Calculated properties

NaLiAlTi(PO4)3 (C2, No. 5) by r2SCAN → principal component of the electric field gradient at the sodium site -1.74 ×10²¹ V/m², (Vxx − Vyy)/Vzz at the Na site 0.51, absolute value of the nuclear quadrupole coupling constant of sodium 4.38 MHz, position of the highest-frequency peak in the sodium NQR spectrum 2.29 MHz, principal component of the electric field gradient at the lithium site 0.26 ×10²¹ V/m², (Vxx − Vyy)/Vzz at the Li site 0.76
Ba4YRe2O12 (R-3m) by HSE06 → theoretical energy gap 0.2 eV
VC10N2H8F3 (I222, No. 23) by r2SCAN+rVV10 → band gap pressure coefficient 10.7 meV/GPa, theoretical dE_g/d ln V -0.33 eV, theoretical derivative of the smallest direct gap with respect to ln V -0.36 eV, volume dependence of the magnetic moment, ∂ln m/∂ln V 0.01, incompressibility K 31.3 GPa
tribarium diphosphide (P-3m1, No. 164) by r2SCAN+rVV10 → conduction-band effective mass parallel to the ab plane 0.41 mₑ, effective electron mass in the c direction 0.43 mₑ